Computed values

optB88-vdW gives AuNi5Te8 (gold nickel telluride) in No. 119 a near-Fermi-level density of states (DOS, window half-width ≈ 0.4 eV) of 0.635 states/eV per atom. r2SCAN+D3(BJ) gives a two-dimensional structure of GaSnTe (gallium tin telluride) in No. 166 (1 layer) a cleavage energy of 0.24 J/m².